Within r2SCAN molecular dynamics, a recoiling W atom in WSe2 (2H polytype, bonded to 6 Se, 150-atom cell at 0 K, at r2SCAN+rVV10's lattice, kicked about 3° off [10-10], 65° from pointing at a bonded neighbour, on a line that passes 1.5 Å from the W atom 2.9 Å ahead) (remark: not checked against measurements) is found to have a stored energy of the relaxed damage for a recoil energy of 29.7 eV of 9.06 eV.
Within PBEsol on r2SCAN geometries, a PKA on the N sublattice of BN (F-43m, no. 216) (PKA coordinated by 4 B, 184-atom supercell, 0 K, recoil about 3° off [110] and 33° from the direction to a bonded neighbor, impact parameter 0.1 Å with the N atom 2.5 Å ahead, single trajectory, PKA energy 29.7 eV) (remark: not checked against measurements) is found to have a stored energy E_stored of the displacement damage after structural relaxation of 13.91 eV.
Within PBEsol on r2SCAN geometries, a PKA on the O sublattice of ZnGaInO₄ (layered, Ga/Zn-ordered structure, axes b < a < c, bonded to 1 Ga and 3 In, 182-atom cell at 0 K, kicked along [-1 0.76 0.51], 20° from pointing at a bonded neighbour, on a line that passes 0.8 Å from the In atom 2.1 Å ahead, one trajectory after a recoil of 29.7 eV) (remark: not checked against measurements; may depend on the k-points and the cell's size) is found to have a stored energy E_stored of the displacement damage after structural relaxation of 4.90 eV.
A PKA on the W sublattice of WS₂ (2H polytype (6 S neighbours), 150-atom box at 0 K on the r2SCAN+rVV10 lattice, knock-on aimed ~3° off one bond and away from its partner, 42° from head-on at a bonded neighbour, 47° from the c axis, clearing the S atom 3.8 Å ahead by 1.3 Å) was studied in r2SCAN molecular dynamics (remark: not checked against measurements), where its stored energy of the relaxed damage for a recoil energy of 20.6 eV equals 9.55 eV.
A PKA on the Al sublattice of AlSb (F-43m, no. 216) (PKA bonded to 4 Sb, 144-atom supercell, T = 0 K, recoil about 3° off [-1-1-1] and 68° from the direction to a bonded neighbor, impact parameter 2.3 Å with the Sb atom 4.6 Å ahead) was studied in r2SCAN molecular dynamics (remark: not checked against measurements; may depend on the cell's size, as an interstitial ended nearer an image of its vacancy; run without spin, though a magnetic state lies lower), where its stored energy of the relaxed damage for a recoil energy of 24.8 eV equals 4.77 eV.